Crystal & Space group & Case & Functional & Surface energy [J/m2] \\
\hline
CaZn2Al2 & I4/mmm & (112) slab, outermost layer Zn, subsurface CaAl2 & r2SCAN & 1.02 \\